{"compound": "HfZrO3Te", "space_group": "Pmm2", "system": "sheet, 2 layers", "method": "PBE+D3(BJ)", "remark": "doubtful", "electron affinity (EA) [eV]": 4.14}
{"compound": "SiO2", "system": "(100) film, about 8 Å thick, with Se for the outermost O", "method": "PBE", "electron affinity (EA) [eV]": 2.34}
{"compound": "ordered W0.5Mo0.5Te2", "space_group": "Cm", "system": "sheet, 1-layer slab", "method": "LDA", "electron affinity (EA) [eV]": 4.02}
{"compound": "CdHgSeTe", "space_group": "R3m", "system": "(11-20) surface, 8.9 Å film", "method": "AM05", "electron affinity (EA) [eV]": 4.17}
{"compound": "Ga5N2P2As", "space_group": "R3m", "system": "(11-20) surface, 5.4 Å film", "method": "LDA", "electron affinity (EA) [eV]": 4.71}
{"compound": "zinc-blende CdS", "space_group": "F-43m", "system": "(110) surface, 10.3 Å film", "method": "PBEsol", "electron affinity (EA) [eV]": 4.41, "measured": "CdS (P63mc): electron affinity = 4.5 eV"}
{"compound": "Ge5S3Se5Sn3", "space_group": "Pm", "system": "sheet, 2 monolayers", "method": "rev-vdW-DF2", "remark": "doubtful", "electron affinity (EA) [eV]": 4.19}
{"compound": "Mg2O3Zn", "space_group": "I4/mmm", "system": "(001) facet, 6.3 Å slab", "method": "PBE0@PBE", "electron affinity (EA) [eV]": 1.77}
{"compound": "AlAsInP", "space_group": "P3m1", "system": "(11-20) facet, 6.1 Å slab", "method": "PBEsol", "electron affinity (EA) [eV]": 4.56}
{"compound": "I2Te2Th", "space_group": "C2/m", "system": "sheet, 1-layer slab", "method": "r2SCAN+D3(BJ)", "electron affinity (EA) [eV]": 3.96}
{"compound": "β-NOTa", "space_group": "P21/c", "system": "(001) facet, 10.1 Å slab", "method": "PBE", "electron affinity (EA) [eV]": 5.04}
{"compound": "SnPtS4", "space_group": "C2/m", "system": "sheet, 2 layers", "method": "r2SCAN+rVV10", "electron affinity (EA) [eV]": 5.12}
{"compound": "P2Si", "space_group": "Pbam", "system": "sheet, 3 monolayers", "method": "rev-vdW-DF2", "electron affinity (EA) [eV]": 4.41}
{"compound": "β-HgS", "system": "(110) facet, 6.3 Å slab", "method": "WC", "electron affinity (EA) [eV]": 4.10}
{"compound": "ordered ThSe0.5S2.5", "space_group": "Pm", "system": "sheet, 1-layer slab", "method": "r2SCAN+rVV10", "remark": "doubtful", "electron affinity (EA) [eV]": 4.41}
{"compound": "ferroelectric LiNbO3", "space_group": "R3c", "system": "(11-20) facet, 7.8 Å slab", "method": "PBE", "electron affinity (EA) [eV]": 4.12, "measured": "LiNbO3 (R3c): electron affinity = 1.5 eV"}